Computed values

| Crystal | Case | Theory | Remark | log10(k_rev/s⁻¹) at 400 °C |
|---|---|---|---|---|
| bare W(110) slab | reaction [C5H7O2]* + MoOCl4 → Cl* + [C5H7O2]MoOCl3* at a full inhibitor layer of acetylacetone (enol) (bound by Hacac → C5H7O2* + ½ H2; 2.7 per nm²), 1.48 nm² surface unit cell, gas-phase pressure of 10 Pa | transition-state theory on optB88-vdW//r²SCAN+rVV10 | not checked against measurements; each molecule is taken to wait as the bound ion; from a constrained structure, not a true saddle; other bonds change too; the top may be a constrained point on the way into the layer; with estimated vibrations | 11.1 |